Calculated properties

[PBEsol] InZnPt2Mg2 [P-4m2, No. 115]: mean atomic volume = 19.6 Å3/atom
[PBEsol] zircon-type ScAsO4 [I41/amd, No. 141], point defect V(O)^×, 36-atom supercell, elemental reference states: formation enthalpy = 2.29 eV
[r²SCAN] CuP4 [P21/c, No. 14]: shortest interatomic contact = 2.195 Å
[rMS-RPBEl] ZnRhSc2 (110) [P4/mmm, No. 123], 9.1 Å thick film: density of states within about 0.2 eV of the Fermi energy = 0.752 states/eV per atom
[r²SCAN] BaAu2GaAl [P4/nmm], (100) surface, 9.2 Å film: density of states within about 0.2 eV of the Fermi energy = 0.640 states/eV per atom
[SOGGA11-X] In3Al4N7 [Imm2], C substituting for N (next to 3 Al and 1 In), 1 in 14 (remark: doubtful: the run may have ended in a false, metastable or unconverged electronic or spin state): computed largest spacing between adjacent energy levels near the Fermi level = 1.110 eV, computed E_LUMO − E_HOMO = 0.000 eV, maximum atom-resolved spin moment = 0.305 μ_B
[r2SCAN+SOC] ZrMgN2 [I41/amd, No. 141]: computed E_gap = 0.99 eV
[EAM (force field)] TiTaMo2 [P4mm]: lowest optical phonon frequency at Γ (imaginary shown as negative) = 126.5 1/cm
[mBEEF] CaS2C2O6F6 [R-3, No. 148]: electron band mass = 0.82 mₑ
[PBEsol] Zn2Ag2Ca [I4/mmm, No. 139]: lowest optical phonon frequency at Γ (imaginary shown as negative) = 89.27 1/cm
[AM05] Ti2RhPtCu2Al2 [P-4m2], neutral Pt vacancy, 32-atom cell, from the pure elements (remark: doubtful: it includes the strain energy of another functional's geometry): formation enthalpy = 3.36 eV
[mBEEF] ZnCd5MgTe7 [R3m, No. 160], point defect Se(Te) (site 5 of 7), site fraction 1/21 (remark: doubtful: it includes the strain energy of another functional's geometry): energy of substitution = -0.35 eV
[PET-MAD-S 1.6 (machine-learned potential)] Ta4AuSiC2 [P-6m2], neutral C vacancy, 32-atom cell, from the pure elements: formation enthalpy = 2.26 eV
[OFR2] LaRhGa [P4/nmm]: density of states within about 0.4 eV of the Fermi energy = 0.715 states/eV per atom
[r2SCAN+D3(BJ)+SOC] AlInPSb [P3m1, No. 156] (remark: doubtful: it includes the strain energy of another functional's geometry): enthalpy of formation = -0.28 eV per atom
[r²SCAN] AlPt4Sc2Si (010) [Amm2, No. 38], 8.8 Å thick film: E_surf = 1.86 J m-2
[rVV10] TiHf2Te6 [C2/m, No. 12], two-dimensional crystal, layer count 2: computed E_gap = 0.00 eV
[r²SCAN] Ga2Pd2ScY (11-20) [P-3m1, No. 164], 8.8 Å thick film: density of states within about 0.2 eV of the Fermi energy = 0.786 states/eV per atom
[r²SCAN] AlGa2AgSc4 [R-3m, No. 166], point defect Al(Sc)^× (next to 1 Ag, 3 Al and 4 Ga), cell size N_atoms = 32: average outward relaxation of the first-neighbor shell around the defect = -0.064 Å, largest host-atom relaxation distance = 0.246 Å
[r²SCAN] RaCuB2O5 [C2], Al substituting for Cu, 20% Al: net spin magnetization integrated over the cell = 3 μ_B, maximum atom-resolved spin moment = 0.609 μ_B
[PBEsol] NiPt2Co2Fe5 (110) [P4mm, No. 99], 7.6 Å thick film: vacuum work function = 4.98 eV
[r2SCAN+rVV10] HfNbCoSi2 [C2/m], (010) surface, 5.7 Å film (remark: doubtful: it includes the strain energy of another functional's geometry): E_surf = 2.91 J m-2
[HSE06] TaSn2 [I4/mcm], (101) surface, 10.8 Å film (remark: doubtful: it includes the strain energy of another functional's geometry): E_surf = 1.13 J m-2
[r²SCAN] Cu2GeTe3 (010) [Imm2, No. 44], 12.6 Å thick film: mean distance to the closest neighbouring atom = 2.527 Å, vertical distance between the film's topmost and bottommost nuclei = 10.84 Å, shortest interatomic contact = 2.490 Å